{"formula": "metathesis reaction RuOF4 + Al(C2H5)3 → RuO(C2H5)F3 + Al(C2H5)2F in the gas phase", "xc": "ωB97X-D3(BJ)", "reaction entropy ΔSr (298 K, 1 bar) [J/(mol K)]": 13.2, "zero-point energy difference (products minus reactants) [kJ/mol]": 4.3}